DFT results

trigonal Cs₂TiMo₃O₁₂ (P321) | r²SCAN | electronic dielectric permittivity εel (r2SCAN meta-GGA) 2.87
cubic LiTiIrSn (F-43m) | r²SCAN | electronic dielectric permittivity εel (r2SCAN meta-GGA) 17.68
half-Heusler ZrRuTe | r²SCAN | electronic dielectric permittivity εel (r2SCAN meta-GGA) 15.62
spinel Mg₂SiO₄ | r²SCAN | electronic dielectric permittivity εel (r2SCAN meta-GGA) 2.90
hexagonal LaCuO₂ (P6₃/mmc) | r²SCAN | electronic dielectric permittivity εel (r2SCAN meta-GGA) 4.57
monoclinic Na₃SnCl₇ (Cm) | r²SCAN | electronic dielectric permittivity εel (r2SCAN meta-GGA) 2.46
hexagonal Mg₂Pt₃O₈ (P6₃mc) | r²SCAN | electronic dielectric permittivity εel (r2SCAN meta-GGA) 5.73
orthorhombic GeB₃ (Imma) | r²SCAN | electronic dielectric permittivity εel (r2SCAN meta-GGA) 10.39
Hg3V2O6 (C2/m) | r²SCAN | electronic dielectric permittivity εel (r2SCAN meta-GGA) 5.58
chalcopyrite CdSiAs₂ (I-42d) | r²SCAN | electronic dielectric permittivity εel (r2SCAN meta-GGA) 11.38 [expt.: electronic permittivity 11.6 (in the basal plane)]
monoclinic TeSeO₄ (Cc) | r²SCAN | electronic dielectric permittivity εel (r2SCAN meta-GGA) 4.46
orthorhombic Be₂Al₂O₅ (Pna2₁) | r²SCAN | electronic dielectric permittivity εel (r2SCAN meta-GGA) 2.77